DFT results

Calculations on Ba<sub>7</sub>Hf<sub>4</sub>O<sub>17</sub> (C2/c, No. 15) (gap: HSE06, wavelength: 589, thickness: 500) with an independent-particle absorption spectrum with spin-orbit coupling (r²SCAN, with HSE06's shift) yield a computed absorption onset relative to the band gap with spin–orbit coupling of 0.73 eV, a n(589 nm) with SOC of 2.00 and a double refraction at a wavelength of 589 nm with spin-orbit effects included of 0.011. Calculations on Bi<sub>2</sub>Li<sub>2</sub>RbSbSe<sub>3</sub>Te<sub>3</sub> (C2/m, No. 12) (gap: HSE06, wavelength: 500, thickness: 500) with an independent-particle absorption spectrum with spin-orbit coupling (r²SCAN, with HSE06's shift) yield a computed absorption onset relative to the band gap with spin–orbit coupling of 0.27 eV, a n(500 nm) with SOC of 3.99 and a double refraction at a wavelength of 500 nm with spin-orbit effects included of 0.132.